First-principles data

r2SCAN+rVV10 run on tantalum monoboride (TaB) (space group Cmcm, No. 63) finished: G = 233 GPa, modulus of elasticity in tension = 556 GPa
r2SCAN+rVV10 run on CaC2-type barium dioxide finished: G = 42 GPa, modulus of elasticity in tension = 107 GPa
r²SCAN run on Ca2Hf7O16 (space group R-3, No. 148) finished: G = 99 GPa, modulus of elasticity in tension = 254 GPa
r²SCAN run on BaHf(BO3)2 (space group R-3c, No. 167) finished: G = 38 GPa, modulus of elasticity in tension = 101 GPa